Simulation summary

Compound & System & Functional & Remark & Result \\
\hline
InAlP2 (P-4m2) with Cd on 6.25% of the In sites (6.8×10²⁰ cm⁻³) & ordered alloy, periodic array of neutral dopants, at the undoped r2SCAN lattice, no spin-orbit coupling & HSE06 on r²SCAN geometries & not checked against measurements & E$_V$ − E$_F$ 0.217 eV; distance of the Fermi level below the bottom of the conduction band 2.417 eV \\
Ir(111) (clean) & band of the umbrella of CH3 bonded to C (2 modes per cell) at the reacting site after the step ZnEt2 → ZnEt* + Et*, A$_{cell}$ = 1.0 nm² & DFT (PBEsol) & not checked against measurements; the product may have lower forms & integrated IR absorption intensity per cell, polarised along the surface normal 2.2 km/mol \\
product complex of the gas-phase protolysis Mo((CH3)3CN)2(N(CH3)2)2 + CH3OH → Mo((CH3)3CN)2(N(CH3)2)(CH3O) + HN(CH3)2 & total electron spin 0 & PW6B95-D3(BJ)//ωB97X-D3(BJ) & not checked against measurements & enthalpy minus the summed enthalpies of the isolated reactants, all at 298 K -62.2 kJ mol⁻¹ \\
cubic boron arsenide & C$_{\mathrm{As}}$-Va$_{\mathrm{B}}$ pair, ground-state configuration in each charge state & HSE06 hybrid DFT & the spin is unsure; not checked against measurements & formation enthalpy change ΔH$_f$ of the defect (q = -1, E$_F$ = E$_{VBM}$) at -1.5% hydrostatic volumetric strain -175 meV; formation enthalpy change ΔH$_f$ of the defect (q = -1, E$_F$ = E$_{VBM}$) at +1.5% hydrostatic volumetric strain 158 meV; change in defect formation energy at -2% biaxial strain in the (001) plane, most favorable orientation, charge state -1, Fermi level at the VBM -522 meV; change in defect formation energy at +2% biaxial strain in the (001) plane, most favorable orientation, charge state -1, Fermi level at the VBM 75 meV; change in defect formation energy at -1% strain under uniaxial stress along [110] for charge state -1, most favorable orientation, Fermi level at the VBM -218 meV; change in defect formation energy at +1% strain under uniaxial stress along [110] for charge state -1, most favorable orientation, Fermi level at the VBM -28 meV \\